compound  space group  functional  mode-averaged Grüneisen parameter at 300 K calculated with the PBEsol functional  PBEsol temperature derivative of pressure at constant volume at 300 K [MPa/K]
CdAl2S4  Imma  PBEsol, quasi-harmonic to first order  0.35  0.53